First-principles data

We ran SOGGA on a Cl<sub>I</sub> center (site 3 of 6) in rhenium triiodide (ReI<sub>3</sub>) (P2<sub>1</sub>/m, #11) (1 of 18 replaced) (remark: doubtful: it includes the strain energy of another functional's geometry) and found that its substitution energy is -0.61 eV.
We ran DFT (LDA) on a Sn<sub>As</sub> center in Ga<sub>4</sub>P<sub>2</sub>AsSb (P222<sub>1</sub>, #17) (1 of 4 replaced) (remark: doubtful: it includes the strain energy of another functional's geometry) and found that its substitution energy is 1.54 eV.
When an Au<sub>Co</sub> center in Ru<sub>6</sub>CoAg (P4/mmm, #123) (1 of 4 replaced) is calculated with PET-OMat-S (machine-learned potential), the substitution energy is 1.09 eV.
When a S<sub>Se</sub> center (site 2 of 5) in Cd<sub>5</sub>ZnSe<sub>5</sub>Te (P1, #1) (1 of 10 replaced) is calculated with LAK (remark: doubtful: it includes the strain energy of another functional's geometry), the substitution energy is -0.21 eV.
We ran PET-OMat-S (machine-learned potential) on Zn substituting for Pt (next to 4 Au and 8 Pt) in CrPt6Au (P4/mmm) (1 in 24) and found that its substitution energy is -0.90 eV.
When a Mg<sub>Zn</sub> center in Sc<sub>2</sub>RuZn<sub>2</sub> (I4/mmm, #139) (1 of 10 replaced) is calculated with DFT-HSE06, the substitution energy is 0.30 eV.
We ran DFT-PBEsol on a Pb<sub>Al</sub> center in ThNiAl (P31m, #157) (1 of 9 replaced) and found that its substitution energy is 0.71 eV.
When a Sc<sub>Ti</sub> center (10-fold site) in Ti<sub>3</sub>Cu<sub>4</sub> (I4/mmm, #139) (1 of 15 replaced) is calculated with DFT-PBEsol, the substitution energy is -0.22 eV.